[LAK] orthorhombic Ir3MoTa2 [Pmc21, No. 26] (remark: doubtful: it includes the strain energy of another functional's geometry): mixing enthalpy with respect to Pmma MoIr and Pmma TaIr = -32.96 meV per atom